We ran DFT-PBEsol on orthorhombic Sr₄Ag intermetallic (Fmmm) and found that its Debye temperature from elastic constants is 158.1 K. When SrCaRhAgN (Pmmm) is calculated with MACE-MPA-0 (machine-learned potential), the Debye temperature from elastic constants is 276.8 K.